Computed values

We ran HISS on the (001) face of Ti₂W₂C₃ (C2/m, no. 12) (thickness t = 5.1 Å) and found that its work function Φ is 4.34 eV.

When the (110) surface of CuZnAs (F-43m) (6.1 Å film) is calculated with r2SCAN+rVV10, the work function Φ is 4.81 eV.

We ran r2SCAN+D3(BJ)-ATM on the (112̄0) face of Mg₂InN (R3̄m, no. 166) (thickness t = 6.4 Å) and found that its work function Φ is 3.63 eV.

When the (0001) face of MgFe₆Ge₄ (R3̄m, no. 166) (thickness t = 6.5 Å) is calculated with PBEsol, the work function Φ is 4.84 eV.

We ran HSE06 on the (110) surface of CoNi5 (P4/mmm) (3.5 Å film) (remark: doubtful: the run may have ended in a false, metastable or unconverged electronic or spin state) and found that its work function Φ is 4.67 eV.

We ran HSE06 on the (001) face of BaPdZn₂ (Cmcm, no. 63) (thickness t = 11.3 Å) and found that its work function Φ is 3.35 eV.

We ran PBEsol on the (010) surface of Ca2Cu2Sn (C2/c) (5.6 Å film) and found that its work function Φ is 2.71 eV.

We ran r2SCAN on the (10-10) surface of Zr6PdSe2 (P-62m) (6.4 Å film) and found that its work function Φ is 3.61 eV.

We ran r2SCAN+D3(BJ) on the (100) face of PdIn₂ (I4/mcm, no. 140) (thickness t = 6.5 Å) and found that its work function Φ is 4.15 eV.

We ran PBEsol on the (11-20) surface of Nb4Rh (R-3m) (9.1 Å film) and found that its work function Φ is 4.46 eV.

When a (100) slab of V₂Al₃ (~9 Å thick ({310} of the parent cubic lattice)) is calculated with r2SCAN, the work function Φ is 3.94 eV.

When a (100) slab of Fe₅Pt₅Pd₂ (film thickness ~12 Å, plane indexed on the ordered lattice, Mn replacing the outermost Fe atoms) is calculated with r2SCAN, the work function Φ is 4.67 eV.

We ran r2SCAN on the (101) face of PdTl₂ (I4/mcm, no. 140) (thickness t = 6.5 Å) and found that its work function Φ is 3.85 eV.

We ran PBEsol on a (110) slab of ZrTiCu (ca. 9 Å thick) and found that its work function Φ is 3.92 eV.

We ran r2SCAN+SOC on the (112̄0) face of Sc₄Ag₂ZnGa (R3̄m, no. 166) (thickness t = 9.5 Å) and found that its work function Φ is 3.82 eV.

We ran r2SCAN+SOC on the (100) face of VTaC₂ (C2/m, no. 12) (thickness t = 12.9 Å) and found that its work function Φ is 3.88 eV.